{"formula": "free-standing (100) slab of tetragonal (P42/nmc) ZrO2 with 8 cation layers", "case": "indexed on a 3.6 × 3.6 × 5.2 Å cell, at +1.5% biaxial strain, bare", "xc": "LDA on r2SCAN+rVV10 geometries", "remark": "not checked against measurements", "excess energy of the equally strained parent bulk over the zero-strain bulk monoclinic polymorph (P21/c) [meV per cation]": 93.0}
{"formula": "free-standing (100) slab of tetragonal (P42/nmc) HfO2 with 8 cation layers", "case": "indexed on a 3.6 × 3.6 × 5.2 Å cell, at +1.5% biaxial strain, bare", "xc": "LDA on r2SCAN+rVV10 geometries", "remark": "not checked against measurements", "excess energy of the equally strained parent bulk over the zero-strain bulk monoclinic polymorph (P21/c) [meV per cation]": 147.9}